Computed values

compound	symmetry	case	method	result	experimental value
Pb3ZrTi2O9	Pm	-	DFT-HSE06	calculated maximum gap around the Fermi energy 3.307 eV; calculated energy of the lowest unoccupied state relative to the highest occupied state 3.307 eV	-
In4AlPAs4	R3m	(11-20) surface, 4.3 Å film	PET-MAD-S 1.6 (machine-learned potential)	surface energy per unit area 0.5 J/m²	-
columbium carbide (NbC)	P63/mmc, #194	(10-10) surface plane, film thickness 8.1 Å	DFT-PBE	surface energy per unit area 2.5 J/m²	NbC (Fm-3m): mean surface energy = 2.35 J/m²
BaAl2	Fd-3m, #227	neutral vacancy on the aluminum sublattice (V_Al), 24-atom supercell	DFT-PBEsol	DOS within ~0.4 eV of EF 0.527 states/eV per atom	-